Ba₃Si₂As₄ [C2/c], (010) slab, top layer Ba, then Ba and 2 As, from the bulk band edges | r²SCAN+rVV10 | EA: 2.37 eV
LaEr₃S₆ [P2₁/m], (100) slab, top layer S, then Er and S, from the bulk band edges | DFT (r2SCAN) (remark: 4f levels left out) | EA: 4.00 eV
Zr2Pd2GaBi [I-42d], (001) surface, ending in Zr over GaBi, from the bulk band edges | hybrid DFT (HSE06) | EA: 3.62 eV
K₂NaMoF₆ [Fm3̄m], (210) slab, top layer a half layer of K₂F₂, then NaMoF₄, from the bulk band edges | hybrid DFT (HSE06) | EA: -0.29 eV
Y₃CuSiS₇ [P6₃], (112̄0) slab, top layer Y (out of YS), then Y, S (out of YS) and S, from the bulk band edges | hybrid DFT (HSE06) | EA: 1.95 eV
ZnInVF6 [C2], (001) surface, ending in half a plane of In over 3 F, from the bulk band edges | hybrid DFT (HSE06) | EA: 3.24 eV
hexagonal tungsten disilicide [P6₂22], (0001) slab, top layer WSi₂, then WSi₂, from the bulk band edges | hybrid DFT (HSE06) | EA: 3.42 eV
orthorhombic ZnGeN2 [Pna21], (110) surface, ending in ZnN over Zn, from the bulk band edges | hybrid DFT (HSE06) | EA: 3.86 eV
DyAl3Cl12 [P3112], (10-10) surface, ending in 2 Cl over 2 Cl (out of DyCl2), 2 Al, 2 Cl, 2 Cl, 2 Cl and Dy2Cl6, from the bulk band edges | r²SCAN+rVV10 (remark: 4f levels left out) | EA: 3.97 eV
double perovskite Sr2NiTeO6 [C2/m], (20-1) surface, ending in half a plane of Ni over SrO2, from the bulk band edges | r²SCAN+U | EA: 2.37 eV
Ag₂FeSnSe₄ [Pmn2₁], (010) slab, top layer 2 Se, then 2 Ag, from the bulk band edges | hybrid DFT (HSE06) | EA: 4.66 eV
Sr₂Cu₂ZnO₂S₂ [I4/mmm], (001) slab, top layer a half layer of Cu, then S, from the bulk band edges | DFT (r2SCAN) | EA: 2.88 eV
AuIn₅Te₈ [C2], (100) slab, top layer 2 Te (out of InTe₂), then In (out of InTe₂) and Te, from the bulk band edges | r²SCAN+rVV10 | EA: 4.69 eV
rubidium magnesium chloride (RbMgCl₃) [P6₃/mmc], (101̄0) slab, top layer Rb₂Cl₂, then 2 Cl, from the bulk band edges | hybrid DFT (HSE06) | EA: 0.73 eV
C₁₃H₁₄Cl₂N₂Pb [P2₁/m], (001) slab, top layer Cl, then 2 H, from the bulk band edges | r²SCAN+rVV10 | EA: 2.61 eV
Ba₃Sc₄O₉ [R3̄], (011̄2) slab, top layer a half layer of BaO, then O, from the bulk band edges | DFT (r2SCAN) | EA: 0.28 eV
KTe₃O₆F [R3̄], (101̄1) slab, top layer O, then Te₂O₂F, from the bulk band edges | DFT (r2SCAN) | EA: 3.41 eV
Cs2TlBr5 [Pnma], (001) surface, ending in CsBr3 over Tl, from the bulk band edges | r²SCAN+rVV10 | EA: 4.86 eV
Ca₆HfO₈ [Fm3̄m], (210) slab, top layer O, then Ca₄O₂, from the bulk band edges | hybrid DFT (HSE06) | EA: -0.48 eV
Nb(S₂)(P₂S₆) [Cmce], (001) slab, top layer S, then 2 S, from the bulk band edges | hybrid DFT (HSE06) | EA: 3.73 eV
Y₆ZnGe₂S₁₄ [P3], (101̄0) slab, top layer S, then S and Y, from the bulk band edges | hybrid DFT (HSE06) | EA: 3.52 eV
ordered W₀.₅Mo₀.₅Se₂ [Cmm2], (010) slab, top layer 2 Se, then WMo, from the bulk band edges | hybrid DFT (HSE06) | EA: 3.84 eV
SbAsS₃ [Pnma], (101) slab, top layer S, then S, from the bulk band edges | hybrid DFT (HSE06) | EA: 4.31 eV
Cs₂KMoF₆ [Fm3̄m], (111) slab, top layer a half layer of K, then Cs, from the bulk band edges | hybrid DFT (HSE06) | EA: -1.30 eV